DFT results

We ran DFT-r2SCAN on a Si dangling bond (backed by one Ge, one O and one Si) with added F near the interface of HfO2/SiO2 on Si0.5Ge0.5(001) strained to Si (0.4 Å into the Si0.5Ge0.5 from interface 4, the lower (001) face of Si0.5Ge0.5 against SiO2) (remark: one site in one model; shallow levels aren't counted; a lower structure may be missing) and found that its stable charge across the gap of Si0.5Ge0.5 is 0.00 e.